Simulation summary

Calculations on CoNi12Rh3 (P4/mmm, No. 123) with r2SCAN meta-GGA yield a site moments (Co) of 2.06 μB.
With r2SCAN meta-GGA, we obtain for Cu3MnTe2S2 (Cmm2, No. 35) a site moments (Mn) of 2.97 μB, a site moments (Te) of -0.15 μB and a site moments (S) of -0.09 μB.
Calculations on GdAsO3 (P21/c) with r2SCAN meta-GGA yield a site moments (Gd) of 6.90 μB.
Calculations on RbNpI4 (P-1, No. 2) with r2SCAN+rVV10 yield a site moments (Np) of 3.83 μB.
With r2SCAN meta-GGA, we obtain for Zr2Au4Al3 (Cmce) a site moments (Zr) of 0.22 μB.
Calculations on Rb5Ce2Br12 (C2/m) with r2SCAN+U yield a site moments (Ce) of 0.64 μB.
Calculations on Li2CuCdCl6 (C2/c, No. 15) with r2SCAN+U yield a site moments (Cu) of 0.64 μB.
With r2SCAN+rVV10, we obtain for NaIn2PuBr6 (R3, No. 146) a site moments (Pu) of 4.79 μB.